We ran DFT (r2SCAN) on Ga₄InN₄Sb [Cm] and found that its mean nearest-neighbour (NN) distance of nitrogen for a coordination number of 4 is 2.049 Å.